Calculated properties

Within HSE06 ΔSCF on r2SCAN+rVV10 geometries, a surface Ga atom (bonded to 3 As, and to As of the adsorbate; 0.5 Å below the adsorbate-free surface's top heavy atom) beside intact adsorbed AsH3 on bare GaAs(110) (coverage 0.74 per nm²) (remark: its lab check passed, but had no case like this) is found to have a Ga 2p3/2 binding energy shift relative to the substrate peak of 0.17 eV.

A surface Ga atom (bonded to 5 O, and to N of the adsorbate; 1.7 Å below the adsorbate-free surface's top heavy atom) beside the adsorbed product of the step O-H* + Zr(NMe2)4 → O-Zr(NMe2)3* + HNMe2 on hydroxylated β-Ga2O3(010) at a terminal OH coverage of 5.8 nm⁻² and a bridging OH coverage of 5.8 nm⁻² (coverage 0.73 per nm²) was studied in HSE06 ΔSCF on r2SCAN+rVV10 geometries (remark: its lab check passed, but had no case like this; the product may have lower forms), where its Ga 2p3/2 binding energy shift relative to the substrate peak equals -0.41 eV.